crystal & space group & system & functional & remark & result \\
\hline
amorphous In-Ga-Zn oxide (In:Ga:Zn = 1:3:6) & - & O vacancy with one H 4.0 Å away (charge 0; as H on metal; the missing O was bonded to 1 Ga and 3 Zn; the metals nearest to the vacant site are Zn at 1.6 Å, Zn at 1.7 Å, Zn at 1.8 Å, Zn at 3.5 Å and Zn at 3.5 Å) & HSE06 on r2SCAN geometries & not checked against measurements; a learned potential made the glass; this form is never the stable one in HSE06 & square root of the second central moment of the full EPR spectrum due to In, Ga and H hyperfine interactions 4.3 mT; overall ESR hyperfine broadening from In, Ga and H nuclei (standard deviation σ, single dominant nucleus excluded) 2.1 mT; spin participation ratio (as a fraction of a cell of about 150 atoms) 0.041 \\
amorphous In-Zn oxide (In:Zn = 1:1) & - & O atom (neighbours Zn at 1.86 Å (which has 3 O), In at 2.06 Å (5 O), In at 2.22 Å (6 O); 3.01 Å from the defect) at an O vacancy with one H 2.7 Å away (charge 0; as H on metal; the missing O was bonded to 2 In and 1 Zn; the metals nearest to the vacant site are In at 1.7 Å, Zn at 2.1 Å, In at 2.2 Å, In at 3.1 Å and Zn at 3.7 Å) & DFT (r2SCAN) & not checked against measurements; a learned potential made the glass; this form is never the stable one in HSE06 & oxygen-17 isotropic hyperfine coupling (HFC) -13.1 MHz; smallest-magnitude principal component of the oxygen-17 hyperfine interaction -7.3 MHz; ¹⁷O hyperfine principal value (intermediate in magnitude) -7.3 MHz; largest-magnitude ¹⁷O A-tensor principal component -24.8 MHz \\
a-InGaO (In:Ga = 1:2) & - & O atom (neighbours Ga at 1.85 Å (which has 5 O), Ga at 1.98 Å (5 O), In at 2.23 Å (6 O)), defect-free, quenched sample 7, 1 eV broadening, energy scale calibrated to ZnO's measured peak & LAK with a full core hole on r2SCAN geometries & such values missed their lab check; a learned potential made the glass & X-ray absorption peak energy Ep (O K edge, 5th of 5 peaks) 546.5 eV \\
transition state of the gas-phase protolysis MoO2(acac)2 + HCl → MoO2(acac)Cl + Hacac & - & singlet path; Hacac: acetylacetone (enol), acac: acetylacetonate & ωB97X-D3(BJ) & - & imaginary frequency ν‡ (absolute value) 42 cm-1; net Hirshfeld charge on the first reactant moiety 0.06 e \\
interstitial Mo in amorphous Al2SiO5 & - & charge +1, Fermi level at mid-gap, mean over cells' lowest sites & r2SCAN+rVV10 on r2SCAN geometries & not checked against measurements; a learned potential made the glass & E_sol (ref. bulk Mo) 3.27 eV; solution energy (atomic Mo reference) -2.71 eV \\
reaction Ir(EtCp)(chd)* → Ir(cyclo[C(CHCH3)CHCHCHCH])(chd)* + H* on Ir(111) precovered with 5.6 CO per nm² & - & 1.61 nm² cell, chd: 1,3-cyclohexadiene & harmonic transition-state theory on r2SCAN+rVV10//rev-vdW-DF2 & the same calculation in rev-vdW-DF2 missed its lab check on clean surfaces' barriers; any barrier to entering the layer is left out; may be too fast, as any rise to the separated fragments isn't counted & log₁₀ of the reaction probability per gas-surface collision at 300 °C, without blocking by the layer 0.0 \\
OsAl & Pm-3m & Mo migration by the vacancy mechanism, starting from Mo on Os's site and a vacancy of Os, whose lowest pair has Mo moved to Al's site & PBEsol on r2SCAN geometries & not checked against measurements; the host rearranges differently round the pair and the lone vacancy & vacancy–solute binding energy, positive for attraction 0.43 eV \\
rock-salt MgO & - & titanium–boron complex (Ti_Mg–B_Mg), charge +1, C1 symmetry, local vibrational mode: the 2nd highest of 4 & DFT (r2SCAN) & its lab check passed, but had no case like this & harmonic vibrational frequency shift on substituting ¹⁰B for the defect's ¹¹B 40.9 cm-1 \\
C/1T-ZrS2 monolayer (single adatom) & - & - & DFT-PBEsol & not checked against measurements; the adatom is metastable, as it's lower once it enters or rearranges the surface & adatom adsorption energy, E_ads = E(slab+atom) − E(slab) − E(atom) -4.859 eV \\
fluorinated (111) surface of cubic bixbyite In2O3 with 3.4 bridging F atoms per nm² & - & Si atom (in C3H9Si; bonded to 3 C, and to F of the surface) of reacted SiMe3Cl (split into C3H9FSi (with F from the slab, with no bond to the surface) and Cl (on In)), coverage 0.56 per nm² & r2SCAN on r2SCAN+rVV10 geometries & other products may be lower & ground-state q_Bader(Si) 2.89 e; final-state Bader charge of Si, including the core-hole charge 2.10 e; ΔN_Bader of the adsorbate (core-hole state minus ground state, overestimates charge transfer) 0.20 \\
[Pb(H3SiO4)2(H2O)2]⁰(aq) & - & seesaw, singlet, ligand bound by 2 O, protonated at O ×6; ligand, in any protonation state: silicate & B3LYP-D4/C-PCM with 12 explicit outer waters & - & average Pb–O(ligand) bond length 2.323 Å; average lead–water bond length 2.639 Å; total number of HBs donated to the outer solvating waters 5; number of hydrogen bonds accepted from outer-sphere water molecules 5 \\
baddeleyite-type HfO2 & - & yttrium–sulfur complex (Y_Hf–S_O), charge 0, spin 1/2, on the O site with 3 Hf at a mean 2.08 Å, about C1 symmetry, nucleus: S with 2 O at 2.35 to 2.56 Å, 3 Hf at 2.44 to 2.76 Å and 1 Y at 2.90 Å, part of the defect and with the most spin & r2SCAN on HSE06 geometries & this charge is never the stable one; the isotropic part lacks core polarization & isotropic ³³S hyperfine constant 52.1 MHz; ³³S axial hyperfine coupling constant b (where A∥ = a + 2b) 57.3 MHz \\
interstitial Mo in amorphous MgSiO3 & - & charge 0, mean over cells' lowest sites & DFT (r2SCAN) & this method missed its lab check; a learned potential made the glass & first-neighbour distance of the Mo atom 2.17 Å \\
outward diffusion of F at the Si-terminated ZrSi2(021) surface & - & axes c < a < b, the most weakly bound atom of an adsorbed layer of 9.8 F atoms/nm² (6 per cell), with the others left on the surface, from its most stable site up to 2.58 Å deep to that on the surface & RPBE on rescaled rev-vdW-DF2 geometries & not checked against measurements; metastable, as a structure with a displaced host atom lies lower; a whole plane shifted sideways, so it may depend on the slab's size; a lower minimum on the inner side makes the barrier from there higher; the saddle leads to a state with another adatom moved & energy barrier for the entire pathway, neglecting zero-point vibrational energy 1.05 eV \\
F on O's site in amorphous InGaZnO4 & - & at an O site originally bonded to Ga at 1.83 Å, In at 2.11 Å, In at 2.18 Å, In at 2.27 Å & DD-PBE0 & a learned potential made the glass; not checked against measurements; one site in one model & Fermi level, counted upwards from the conduction band minimum, at which the ion takes two electrons and parts into a neutral O vacancy and a distant ion (charge +1) 0.03 eV \\
aqueous germanium–germanium bond oxidation in the Ge(OH)3–GeH3 cluster model of Ge with ClO⁻ as the oxidant & - & 3 further explicit waters, etchant at 1 mol/L, one-step oxidation & B3LYP-D4/C-PCM & this method missed its lab check; only the oxidant's O transfer was searched, and its Cl transfer may be much faster; ωB97M-V's barriers for Ge and SiGe are far above those from measured etch rates & ΔG at 25 °C from the lower to the upper of the two points defining the ωB97M-V barrier 63.6 kJ/mol \\
adsorbate-free Pt(111) surface & - & ordered monolayer of the phosphonic acid C12H11O3P (R-PO(OH)2 → RPO3H* + ½ H2, R = biphenyl-4-yl), 5 molecules per nm², 2 per cell & optB88-vdW on rev-vdW-DF2 geometries & this kind of calculation missed its lab check; such changes were mostly too negative; noisy by about 0.05 eV; includes a rearrangement of the surface & work function change upon coating -2.71 eV \\
beta-Ga2O3 & C2/m & zinc–titanium complex (Zn_Ga–Ti_Ga), charge +1, spin 1/2, on the Ga site with 4 O at a mean 1.84 Å and the Ga site with 6 O at a mean 2.00 Å, about C1 symmetry, nucleus: Ga with 4 O at 1.83 to 1.87 Å, 3.29 Å from the atom with the most spin & hybrid DFT (HSE06) & the isotropic part lacks core polarization & isotropic hyperfine parameter a(⁶⁹Ga) -26.6 MHz; b(⁶⁹Ga) (axial hf term, A∥ = a + 2b) 0.48 MHz \\
interstitial Na in amorphous TiB2 & - & relaxed from the largest voids, mean over sites & DFT (r2SCAN) & a learned potential made the glass & Bader charge of Na at the saddle point of the lowest-barrier hop 0.71 e; Bader volume of Na at the transition state of the easiest hop 6.3 Å3; magnetic moment on Na at the transition state for the lowest-energy-barrier hop 0 μB; distance from Na to its nearest atom at the easiest hop's saddle 2.16 Å \\
a-InGaZnO (In:Ga:Zn = 5:1:3) & - & O atom (bonded to 1 In, 1 Ga and 2 Zn at 1.98 to 2.16 Å), defect-free, quenched sample 5 & LAK on r2SCAN geometries & such values missed their lab check; a learned potential made the glass & nuclear quadrupole coupling constant C_Q of ¹⁷O 2.21 MHz \\
alpha-Bi2Se3 & - & oxygen interstitial (O_i) & hybrid DFT (HSE06) & a lower state may be missing; spin-orbit coupling matters here, and is left out; a charge may not be stable; this method missed its lab check & (2-/0) level relative to the valence band maximum 0.57 eV; (2-/0) level's depth below the conduction band minimum 0.27 eV \\
interstitial H near the interface of orthorhombic Hf0.5Zr0.5O2(100) on amorphous Al2O3 & - & 5.4 Å into the amorphous Al2O3 from interface 2, bonded to 1 O at charge +1, bonded to 2 Al at charge -1 & hybrid DFT (HSE06) & one site in one model; its depth differs with its charge; this method missed its lab check & effective correlation energy U for defect charge q = 0 -3.34 eV \\
a-InGaZnO (In:Ga:Zn = 2:3:1) & - & O atom (bonded to 2 Ga and 1 Zn; 3.65 Å from the defect) at an O vacancy holding two H (charge 0; as two H on metals; the missing O was bonded to 2 In and 1 Ga; nearest metals Ga at 1.8 Å, In at 2.1 Å, In at 2.5 Å, Ga at 3.0 Å and Zn at 3.0 Å) & LAK on r2SCAN geometries & such values missed their lab check; a learned potential made the glass & nuclear quadrupole coupling constant C_Q of ¹⁷O 3.53 MHz \\
tetragonal SrTiO3 & I4/mcm & osmium substitutional on titanium (Os_Ti), net spin 2 μB at charge +2 and 3 μB at charge +1 & DD-r2SCAN & the carrier changes its orbital on the way; depends on the cell's size; may include a distortion of the host itself; from an extrapolated curve; such barriers missed their lab check, and real ones can be far lower & height of the crossing point above the initial-state minimum in the configuration coordinate diagram, hole capture at q = +1 0.07 eV \\